Cs2Te3 (space group Immm), neutral Te vacancy (4-fold site), 35-atom cell / LDA / largest local magnetic moment (spin contribution) 0.000 μ_B
Zn3BeSeS3 (space group R3m, rhombohedral) / PET-MAD-S 1.6 (machine-learned potential) / transverse elastic wave velocity in the polycrystal 3.107 km/s / elastic Debye temperature θ_D 386.4 K
Ni2RuMgC (space group P4/mmm, tetragonal), Fe at the Ru position, 1 of 6 replaced / r²SCAN+rVV10 (remark: doubtful: the average over energy may be far from the value at the Fermi level itself, and can even change the other way) / mean density of states in a window of roughly ±0.4 eV centred on E_F 0.415 states/eV per atom
NiRhLaSi2 (100) (space group P4/nmm, tetragonal), 6.1 Å thick film / vdW-DF-cx / workfunction 3.98 eV
Pt9AlSn2 (space group P4/mmm), Zn substituting for Pt (site 3 of 4), 1 in 36 / r²SCAN / substitution energy -0.08 eV
GeSiO4 (space group Pmmm, orthorhombic), neutral Si vacancy (site 2 of 2), pure-element reservoirs, 48-atom supercell / HSE06 (remark: doubtful: it includes the strain energy of another functional's geometry) / energy of formation 16.50 eV
CsAsH (space group C2/m, monoclinic) / PBEsol / wavenumber of the lowest-lying optical phonon at the Brillouin zone centre (negative if imaginary) 48.48 1/cm
Co2Nb (10-10) (space group P63/mmc, hexagonal), 12.2 Å thick film / PBEsol / net magnetization 0.10 μB per atom
SnInNi3Se2 (space group R-3m, rhombohedral), neutral Se vacancy, supercell of 28 atoms / HSEsol / mean density of states in a window of roughly ±0.4 eV centred on E_F 0.357 states/eV per atom
Rb3RhH6 (space group Fm-3m), Sr substituting for Rb (6-fold site), 1 in 12 / WC (remark: doubtful) / total spin moment m_s of the cell 0.399 μ_B / largest local magnetic moment (spin contribution) 0.070 μ_B
6R-CaSi2 (space group R-3m), neutral Ca vacancy, 24-atom cell / r²SCAN (remark: doubtful) / mean density of states in a window of roughly ±0.4 eV centred on E_F 0.170 states/eV per atom
ZnMgSiO4 (space group Cm, monoclinic), neutral Si vacancy (site 2 of 2), supercell of 28 atoms / PBEsol / total spin moment m_s of the cell 4 μ_B / largest local magnetic moment (spin contribution) 1.098 μ_B
In8Ir2CaSr (space group Pmm2, orthorhombic) / PBEsol / E_form -0.38 eV atom⁻¹
thorium disulfide (ThS2) (space group Fm-3m, cubic), neutral Th interstitial, S-rich limit, 48-atom supercell / PBEsol / energy of formation 5.37 eV
AgZr2Sc6, (10-10) film, thickness ≈ 15 Å, indices referred to the ordered cell, Hf substituted for the outermost Sc / PBEsol / mean NN distance 2.926 Å / thickness d from the bottommost to the topmost atom 12.69 Å / substituent–host nearest-neighbor distance in the film 2.955 Å
Sr2AuAg3Al4 (space group P-4m2), neutral He interstitial, 30-atom cell, from the pure elements / r²SCAN / energy of formation 1.45 eV
OsLi4H6 (space group R-3c, rhombohedral), Ir at the Os position, 1 of 4 replaced / PET-OMat-S (machine-learned potential) / substitution energy -0.28 eV
Ga2Ti6C (111) (space group Fm-3m, cubic), 4.7 Å thick film / r²SCAN (remark: doubtful) / workfunction 4.07 eV
Al3Pd2Ba (space group P6/mmm, hexagonal), Ag at the Pd position, 1 of 12 replaced / vdW-DF-C09 (remark: doubtful: it includes the strain energy of another functional's geometry) / substitution energy 1.00 eV
hafnium disulfide (HfS2) (space group R-3m, rhombohedral), sheet, 3-layer-thick film / r²SCAN+rVV10 / electron effective mass 0.44 m0
Hf5AlSn2 (space group C2/c) / r²SCAN / mean density of states in a window of roughly ±0.4 eV centred on E_F 0.758 states/eV per atom
GaZn2Ir4Ti (space group P4/mmm, tetragonal), Nb at the Ti position, 1 of 4 replaced / PBEsol / substitution energy 0.93 eV
Cs3Ag3As2 (space group R-3m) / LDA / volume per atom 30.0 Å^3/atom
Sn2Ca6O (10-10) (space group P-3m1, trigonal), 11.9 Å thick film / r²SCAN / E_vac − E_CBM 3.31 eV